Computed values

- the gas-phase addition Mo((CH3)3CN)2Cl2 + SiH4 → Mo((CH3)3CNH)((CH3)3CN)(SiH3)Cl2: transition-state theory with Eckart tunneling on r²SCAN-D4//ωB97X-D3(BJ) (remark: not checked against measurements; may be far slower at low pressure) log10 of the rate constant in cm³ molecule⁻¹ s⁻¹ (100 °C, high-pressure limit) -30.5, log10 of the rate constant in cm³ molecule⁻¹ s⁻¹ (200 °C, high-pressure limit) -27.1, log10 of the rate constant in cm³ molecule⁻¹ s⁻¹ (300 °C, high-pressure limit) -24.7, log10 of the rate constant in cm³ molecule⁻¹ s⁻¹ (400 °C, high-pressure limit) -23.0
- gas-phase silylation Pt(MeCp)(CH3)3 + Si2Cl6 → Pt(SiCl3)(MeCp)(CH3)2 + SiCl3CH3: transition-state theory with Eckart tunneling on ωB97M-V//ωB97X-D3(BJ) (remark: not checked against measurements; part of the path wasn't followed, so the barrier may be higher; a far lower saddle may exist) log10 of the rate constant in cm³ molecule⁻¹ s⁻¹ (100 °C, high-pressure limit) -44.1, log10 of the rate constant in cm³ molecule⁻¹ s⁻¹ (200 °C, high-pressure limit) -38.3, log10 of the rate constant in cm³ molecule⁻¹ s⁻¹ (300 °C, high-pressure limit) -34.5, log10 of the rate constant in cm³ molecule⁻¹ s⁻¹ (400 °C, high-pressure limit) -31.9
- gas-phase reaction Ru(NH2)F4 + NH3 → Ru(NH2)2F3 + HF: transition-state theory with Eckart tunneling on r²SCAN-D4//ωB97X-D3(BJ) (remark: the same calculation in ωB97M-V missed its lab check on rates; overstated, as the saddle lies below the reactants) log10 of the rate constant in cm³ molecule⁻¹ s⁻¹ (100 °C, high-pressure limit) -9.3, log10 of the rate constant in cm³ molecule⁻¹ s⁻¹ (200 °C, high-pressure limit) -9.7, log10 of the rate constant in cm³ molecule⁻¹ s⁻¹ (300 °C, high-pressure limit) -10.3, log10 of the rate constant in cm³ molecule⁻¹ s⁻¹ (400 °C, high-pressure limit) -10.8
- gas-phase reaction SiHCl2NH2 + NH3 → SiCl2(NH2)2 + H2: transition-state theory with Eckart tunneling on PW6B95-D3(BJ)//ωB97X-D3(BJ) (remark: the same calculation in ωB97M-V missed its lab check on rates) log10 of the rate constant in cm³ molecule⁻¹ s⁻¹ (100 °C, high-pressure limit) -31.7, log10 of the rate constant in cm³ molecule⁻¹ s⁻¹ (200 °C, high-pressure limit) -28.2, log10 of the rate constant in cm³ molecule⁻¹ s⁻¹ (300 °C, high-pressure limit) -25.8, log10 of the rate constant in cm³ molecule⁻¹ s⁻¹ (400 °C, high-pressure limit) -24.1
- gas-phase reaction Ir(OH)2F4 + H2O → Ir(OH)3F3 + HF: transition-state theory with Eckart tunneling on ωB97M-V//ωB97X-D3(BJ) (remark: this method missed its lab check on rates; strong spin-orbit coupling is left out) log10 of the rate constant in cm³ molecule⁻¹ s⁻¹ (100 °C, high-pressure limit) -31.6, log10 of the rate constant in cm³ molecule⁻¹ s⁻¹ (200 °C, high-pressure limit) -27.6, log10 of the rate constant in cm³ molecule⁻¹ s⁻¹ (300 °C, high-pressure limit) -24.9, log10 of the rate constant in cm³ molecule⁻¹ s⁻¹ (400 °C, high-pressure limit) -23.1
- metathesis reaction ReF6 + SiH2Cl2 → ReClF5 + SiH2ClF in the gas phase: transition-state theory with Eckart tunneling on PBE0-D3(BJ)//ωB97X-D3(BJ) (remark: not checked against measurements; strong spin-orbit coupling is left out) log10 of the rate constant in cm³ molecule⁻¹ s⁻¹ (100 °C, high-pressure limit) -30.4, log10 of the rate constant in cm³ molecule⁻¹ s⁻¹ (200 °C, high-pressure limit) -27.2, log10 of the rate constant in cm³ molecule⁻¹ s⁻¹ (300 °C, high-pressure limit) -25.0, log10 of the rate constant in cm³ molecule⁻¹ s⁻¹ (400 °C, high-pressure limit) -23.5
- gas-phase reaction IrClF5 + HCl → IrCl2F4 + HF: transition-state theory with Eckart tunneling on PW6B95-D3(BJ)//ωB97X-D3(BJ) (remark: the same calculation in ωB97M-V missed its lab check on rates; one step's saddle wasn't found in DFT; strong spin-orbit coupling is left out) log10 of the rate constant in cm³ molecule⁻¹ s⁻¹ (100 °C, high-pressure limit) -22.6, log10 of the rate constant in cm³ molecule⁻¹ s⁻¹ (200 °C, high-pressure limit) -20.3, log10 of the rate constant in cm³ molecule⁻¹ s⁻¹ (300 °C, high-pressure limit) -18.9, log10 of the rate constant in cm³ molecule⁻¹ s⁻¹ (400 °C, high-pressure limit) -17.8
- gas-phase abstraction from Sn(CH3)4 by NH2 to form Sn(CH2)(CH3)3 and NH3: transition-state theory with Eckart tunneling on CCSD(T)//ωB97X-D3(BJ) (remark: this method's rates of abstraction were about tenfold off measurements; its basis overbinds saddles with such heavy atoms, so the barrier is probably too low) log10 of the rate constant in cm³ molecule⁻¹ s⁻¹ (100 °C, high-pressure limit) -16.6, log10 of the rate constant in cm³ molecule⁻¹ s⁻¹ (200 °C, high-pressure limit) -15.9, log10 of the rate constant in cm³ molecule⁻¹ s⁻¹ (300 °C, high-pressure limit) -15.3, log10 of the rate constant in cm³ molecule⁻¹ s⁻¹ (400 °C, high-pressure limit) -14.8